{"formula": "Au", "case": "(111)-oriented slab, approximately 13 Å thick, with W on the outermost Au sites", "xc": "PBEsol", "remark": "doubtful", "density of states N(E) averaged over approximately EF ± 0.2 eV [states/eV per atom]": 0.618}
{"formula": "WMoSi4 (110) surface", "sg": "C2/m", "case": "8.9-Å-thick slab", "xc": "PBEsol", "density of states N(E) averaged over approximately EF ± 0.2 eV [states/eV per atom]": 0.468}